[PET-OMat-S (machine-learned potential)] Y2CoTiO6 in Fm-3m: lowest optical phonon at the zone centre (negative if imaginary) = -316.6 cm⁻¹
[SevenNet-l3i5 (machine-learned potential)] ordered Hf0.5Ti0.5NF in P-4m2, #115: lowest optical phonon at the zone centre (negative if imaginary) = -143.2 cm⁻¹
[r2SCAN] ordered AlP0.75As0.25 in Amm2, #38: lowest optical phonon at the zone centre (negative if imaginary) = 93.17 cm⁻¹
[LDA] InBNP in P-6m2: lowest optical phonon at the zone centre (negative if imaginary) = -412.9 cm⁻¹
[MACE-MPA-0 (machine-learned potential)] YRu3AlSi in P63/mmc, #194: lowest optical phonon at the zone centre (negative if imaginary) = -60.15 cm⁻¹
[PBEsol] TiSiO4 in Cmmm, +3% uniaxial strain along [001]: lowest optical phonon at the zone centre (negative if imaginary) = 90.37 cm⁻¹
[r2SCAN] α-Sc: lowest optical phonon at the zone centre (negative if imaginary) = 128.7 cm⁻¹
[SevenNet-l3i5 (machine-learned potential)] alpha-NiS, -1% [1-100] uniaxial strain: lowest optical phonon at the zone centre (negative if imaginary) = 93.38 cm⁻¹
[PBE] Ni2AgSn in F-43m, #216: lowest optical phonon at the zone centre (negative if imaginary) = 123.4 cm⁻¹
[PET-OMAD-S+D3(BJ) (machine-learned potential)] InTe, sheet: lowest optical phonon at the zone centre (negative if imaginary) = 27.92 cm⁻¹
[PBEsol] NiPdSi in F-43m, #216, with the lattice vectors of PtPdSi: lowest optical phonon at the zone centre (negative if imaginary) = 161.7 cm⁻¹
[PBE] ordered Sn0.5Ge0.5Si2N4 in Pm, #6: lowest optical phonon at the zone centre (negative if imaginary) = 97.12 cm⁻¹, mean electronic relative permittivity = 4.769, long-wavelength refractive index (mean over directions) = 2.184
[PBEsol] ordered In0.5Al0.5Sb in P3m1, #156, +1.5% strain along the [11-20] axis, no transverse cell relaxation: lowest optical phonon at the zone centre (negative if imaginary) = 35.84 cm⁻¹
[r2SCAN] In2AgZn in Fm-3m, #225: lowest optical phonon at the zone centre (negative if imaginary) = 61.14 cm⁻¹
[PBEsol] ordered Si0.5Sn0.5 in Pmma, #51 (remark: doubtful): lowest optical phonon at the zone centre (negative if imaginary) = 45.02 cm⁻¹
[PBE] zinc-blende SiGe in F-43m, -2.25% biaxial strain in the (001) plane: lowest optical phonon at the zone centre (negative if imaginary) = 409.5 cm⁻¹